DFT results

## substrate-free ZrO2 film with a thickness of 6 cation layers, cut parallel to the (100) plane of the polar Pca21 crystal, polar axis c, 1×2 cell, bare, doped with 2 Lu for Zr and 1 O vacancy per 51 Å² cell, dopants in the second cation layer
one-shot HSE06 on r2SCAN+rVV10 orbitals and geometries results
remark: the same calculation in r2SCAN+rVV10 missed its lab check; the doped film is only metastable; the doped film is only metastable with the dopants in the middle; includes a rearrangement of a face with the dopants in the middle
segregation energy from the film's middle (negative if favorable): -0.078 eV per Lu